- KCuMoS4 (I-4, #82): an optimally tuned hybrid with spin-orbit coupling calculated band gap 2.19 eV
- NaMnO2 (Pnma, #62): r²SCAN+U+rVV10 calculated least direct gap 2.51 eV